NbTiN2 (space group P6_3/mmc, #194)
functional: r²SCAN
crystallographic density Dx: 6.94 g/cm3
energy relative to competing phases: 42 meV per atom
cohesive energy (E_coh): 6.76 eV per atom
D(EF): 0.54 per eV per atom

Ac2O2Te (space group I4/mmm, #139), (001)-oriented surface
functional: r2SCAN+rVV10
γ_surf: 0.86 J m⁻²

Al2AuTe4 (space group P-3m1, #164)
functional: r2SCAN+rVV10
computed band-gap energy: 0.00 eV

Ca5Sb4O15 (space group P-3c1, #165)
functional: HSE
heat of formation: -2.17 eV per atom

Li4NaCs2SbTe2 (space group I4/mmm, #139), (001)-oriented surface
functional: DD-RSH-CAM, as a correction to r2SCAN+rVV10
ionisation energy (DD-RSH-CAM): 1.72 eV
electron affinity (EA) from the DD-RSH-CAM hybrid functional: -0.68 eV

NaSr11B4N12 (space group P4/mmm)
functional: r²SCAN
modulus of elasticity in shear: 20 GPa
Young's modulus: 54 GPa

HgCu2SiSe3S (space group Cm, #8)
functional: r2SCAN+rVV10
modulus of elasticity in shear: 26 GPa
Young's modulus: 70 GPa

OsSc2Si2 (space group C2/m, #12)
functional: r²SCAN
modulus of elasticity in shear: 80 GPa
Young's modulus: 201 GPa